An O atom (neighbours Zn at 1.88 Å (which has 4 O), Zn at 1.90 Å (4 O), In at 2.00 Å (5 O)) in amorphous InGaZnO4 (defect-free, quenched sample 7, 1 eV broadening, energy scale calibrated to ZnO's measured peak) was studied in LAK with a full core hole on r²SCAN geometries (remark: not checked against measurements; a learned potential made the glass), where its absolute height of the 1st of 3 peaks in the oxygen K-edge absorption spectrum equals 0.95 Mb, its cross section at the 2nd of 3 maxima in the O K-edge NEXAFS equals 0.54 Mb and its O K-edge absorption cross section at the 3rd of 3 peaks equals 0.44 Mb.